r²SCAN run on TaWN2 (P3m1), -2% uniaxial strain along [0001] finished: volume per atom = 12.5 Å³ per atom
PBEsol run on AsZrN2Cl (I-4m2) finished: formation energy = -0.36 eV atom⁻¹
SevenNet-0 (machine-learned potential) run on Pb2NaS6I (Fm-3m) finished: formation energy = 0.25 eV atom⁻¹
PBE run on ordered Li3OCl0.5Br0.5 (P4/mmm), +3.6% [001] uniaxial strain finished: E_strained − E_unstrained = 2.846 meV per atom, σ_uniaxial (tensile > 0) = 2.158 GPa
SCAN run on ordered Mg0.4Cd0.2Zn0.4Te (Imm2) finished: calculated lowest direct band-gap energy E_dir = 1.746 eV
PET-OMat-S+D3(BJ) (machine-learned potential) run on ZnHgSTe (Pmm2), +1.5% shear strain between [100] and [001] finished: minimum optical phonon frequency ω_min at the Γ point (imaginary modes negative) = 26.91 cm-1
PBE run on Cu2BaPBr (I4mm) finished: a-axis lattice constant = 4.146 Å, c = 14.45 Å, calculated density = 5.017 g/cm3, average nearest-neighbour interatomic distance = 2.705 Å
PBE+D3(BJ) run on gray selenium (Se), biaxially strained by +0.8% in the (0001) plane finished: direction-averaged hole mass m_h (harmonic mean) = 0.245 m₀, E_strained − E_unstrained = 0.200 meV per atom, average in-plane stress (tensile positive) = 0.229 GPa [experiment: unstrained Se (trigonal, P3121): hole mass = 1.4 m_e (density-of-states)]